Simulation summary

monoclinic zirconium oxide, silicon-on-zirconium substitution next to a carbon-on-oxygen substitution, charge +3, spin 1/2, on the O site with 3 Zr at a mean 2.09 Å, about C1 symmetry, nucleus: Zr with 6 O at 2.02 to 2.26 Å and 1 C at 2.73 Å, 2.73 Å from the atom with the most spin
functional: PBEsol on HSE06 geometries
remark: the isotropic part lacks core polarization
⁹¹Zr anisotropic hyperfine coupling constant b (A∥ = a + 2b): -5.95 MHz

ordered Hf0.5Zr0.5O2 (Pc), scandium-on-hafnium substitution next to a nitrogen-on-oxygen substitution, polar orthorhombic phase, Hf and Zr in alternate (001) planes, charge +1, spin 1/2, on the O site with 2 Hf and 1 Zr at a mean 2.11 Å, about C1 symmetry, nucleus: Zr with 6 O at 2.04 to 2.24 Å and 1 N at 2.21 Å, 2.21 Å from the atom with the most spin
functional: HSE06 hybrid DFT
remark: the isotropic part lacks core polarization
⁹¹Zr anisotropic hyperfine coupling constant b (A∥ = a + 2b): 0.17 MHz

zirconium(IV) silicate (I41/amd), vacant oxygen site next to a nitrogen-on-oxygen substitution, charge 0, spin 1/2, about Cs symmetry, nucleus: Zr with 6 O at 2.07 to 2.27 Å and 1 N at 2.12 Å, 3.06 Å from the atom with the most spin
functional: HSE06 hybrid DFT
remark: this charge is never the stable one; the isotropic part lacks core polarization
⁹¹Zr anisotropic hyperfine coupling constant b (A∥ = a + 2b): -2.06 MHz

monoclinic hafnium dioxide, zirconium-on-hafnium substitution next to a lutetium-on-hafnium substitution, charge +1, spin 1, about C1 symmetry, nucleus: Zr with 7 O at 2.07 to 2.18 Å, part of the defect, 3.69 Å from the atom with the most spin
functional: r2SCAN on HSE06 geometries
remark: the isotropic part lacks core polarization; in a test radical the isotropic part was over 25% off the all-electron value
⁹¹Zr anisotropic hyperfine coupling constant b (A∥ = a + 2b): -0.33 MHz

w-aluminium nitride, zirconium-on-aluminum substitution next to a titanium-on-aluminum substitution, charge 0, spin 1, about Cs symmetry, nucleus: Zr with 5 N at 2.03 to 2.70 Å, part of the defect, 2.81 Å from the atom with the most spin
functional: HSE06 hybrid DFT
remark: hardly checked against measurements for such a metal; the ground state is unsure; the orbital term is left out, and may be large; the isotropic part lacks core polarization
⁹¹Zr anisotropic hyperfine coupling constant b (A∥ = a + 2b): -4.84 MHz